Calculated properties

- bare β-Si3N4(0001), surface N atom (bonded to 2 Si, and to O of the adsorbate; 0.3 Å below the adsorbate-free surface's top heavy atom) beside intact adsorbed O2, coverage 0.67 per nm²: r²SCAN+rVV10 (remark: the surface is metastable, as it has a lower form; at best metastable, as a reacted form is lower) smallest bond length d(N–Si) 1.69 angstrom, longest N-Si bond distance 1.79 angstrom, N(surface)-O(adsorbate) bond distance 1.39 angstrom